Computed values

ωB97X-D3(BJ) gives gaseous GeFBr3⁺ (doublet, cation of: tribromofluorogermane) a largest Br-Ge-F angle of 116 degrees.